Simulation summary

formula	symmetry	system	theory	remark	result
cubic CuIn5S8	F-43m	-	DFT (r2SCAN)	-	ΔEf -0.74 eV/atom
trigonal Mn3CoNi2	P-3m1	-	DFT (r2SCAN)	-	mass per unit volume 7.78 g/cc; energy above the lowest-energy combination of other phases -10 meV/atom; cohesive energy per atom 4.25 eV/atom; electronic density of states at the Fermi level N(EF) 0.13 per eV per atom
K3V5O14	P-1	-	r²SCAN+rVV10	-	Debye velocity vD 2.16 km/s; highest acoustic velocity v_max over all propagation directions 4.65 km/s; minimum sound velocity over all directions 1.49 km/s; characteristic acoustic impedance of the polycrystalline material 12.6 MRayl; amorphous limit of the lattice thermal conductivity at 300 K from the Cahill model 0.70 W/mK
LiCuSb	P63mc	-	DFT (r2SCAN)	-	ħω_p (r²SCAN) 5.91 eV; 300 K resistivity of 8-nm-wide square nanowires calculated with the r²SCAN functional 25.2 micro-ohm cm; phonon-limited resistivity at 77 K from the Ziman formula (r2SCAN) 3.95 micro-ohm cm; τ_Drude (300 K, r2SCAN) 6.7 fs; phonon-limited (1/ρ)(dρ/dT) at T = 300 K from r2SCAN 0.353 % per K; resistivity ratio of the least conductive to the most conductive direction at the r2SCAN level 1.26
monoclinic KCoMn2O6	C2/m	-	r²SCAN+U	-	G 39 GPa; modulus of elasticity in tension 99 GPa
hexagonal LiCrTe2	P-6m2	-	DFT (r2SCAN)	-	net magnetic moment μ 0.00 μB/atom
GaAl3As4	P-43m	-	DFT (r2SCAN)	-	mass per unit volume 4.10 g/cc; energy above the lowest-energy combination of other phases 3 meV/atom; cohesive energy per atom 3.71 eV/atom
rhombohedral Cu3ZnRe6AsTe3S7	R3c	-	r²SCAN with the gap of HSE06, with independent particles	-	n_max at 1310 nm 3.42
PbMnTaO5	Pbam	-	DFT (r2SCAN)	-	net magnetic moment μ 0.00 μB/atom
hexagonal MnTiSe2	P-6m2	-	DFT (r2SCAN)	-	calculated energy gap 0.00 eV
β-SrCN2	-	-	DD-r²SCANH with spin-orbit coupling	-	minimum direct energy gap less the fundamental gap with the dielectric-dependent hybrid DD-r²SCANH 1.01 eV
tetragonal CuBe2GaTe4	I-4	(110) surface	DFT (r2SCAN)	may be polar	γ_surf 0.46 J/m2
hexagonal Li2Zr3N4	P6_3/mmc	-	DFT (r2SCAN)	-	mass per unit volume 5.78 g/cc; energy above the lowest-energy combination of other phases -7 meV/atom; cohesive energy per atom 5.98 eV/atom; electronic density of states at the Fermi level N(EF) 0.06 per eV per atom
rhombohedral Ba2Ge4Te3Se7	R32	-	r²SCAN+rVV10	-	net magnetic moment μ 0.00 μB/atom
monoclinic Ag3In8Ga	C2	(021) surface	DFT (r2SCAN)	-	γ_surf 0.59 J/m2
AlMoO4	C2/m	-	DFT (r2SCAN)	-	mean linear thermal expansion coefficient at 300 K within the full quasi-harmonic approximation (r2SCAN) 4.4 10⁻⁶/K; absolute ratio of negative- to positive-Grüneisen mode contributions to thermal expansion at 300 K, calculated with r²SCAN 4 %; lattice heat conductivity over linear thermal expansivity (λ_lat/α) at 300 K with the r2SCAN functional 6.35 MW/m